Simulation summary

compound; space group; method; E_form [eV atom⁻¹]; experiment
RbAlF4; P-62m; r2SCAN+rVV10; -3.69; -
NaCaSbO4; Pmc21; r2SCAN meta-GGA; -2.24; -
NaLiMnS2; P3m1; r2SCAN meta-GGA; -1.33; -
MgCoAl2; Cmcm; DFT (PBE); -0.26; -
Lu2SbSe3I3; Cm; rev-vdW-DF2; -1.14; -
NaLaZr2O6; Imm2; r2SCAN meta-GGA; -3.45; -
wurtzite LaN; P6_3mc; DFT (PBE); -1.28; LaN (Fm-3m): formation enthalpy -72 kcal/mol (298 K)
RaCd2As2; Pnma; r2SCAN+rVV10; -0.74; -
Ga(OH)F2; Pna21; DFT (PBE); -1.99; -
Tl4Ti3F13; P1; r2SCAN+U; -2.98; -
NaCo(CO3)2; R3; r2SCAN meta-GGA; -1.51; -
cubic BaSnO3; Pm-3m; HSE06 hybrid DFT; -2.25; -